Calculated properties

[BEEF-vdW on rev-vdW-DF2 geometries] pristine (100) face of MgO, ordered monolayer of the carboxylic acid C13H26O2 (R-COOH → RCOO* + H*, R = dodecyl, H* on a surface anion), 3.25 molecules per square nanometre, with 2 in the computational cell (remark: not checked against measurements): reaction energy per molecule relative to the uncoated surface and gas-phase molecules (negative = favorable) = -1.92 eV
[BEEF-vdW on rev-vdW-DF2 geometries] unmodified palladium (111), ordered monolayer of the phosphonic acid C6H7O3P (R-PO(OH)2 → RPO3H* + ½ H2, R = phenyl), 4.36 molecules per square nanometre, with 2 in the computational cell (remark: not checked against measurements; r2SCAN+rVV10's magnetism here may be an artefact; without spin, though the layer may be magnetic): reaction energy per molecule relative to the uncoated surface and gas-phase molecules (negative = favorable) = -0.59 eV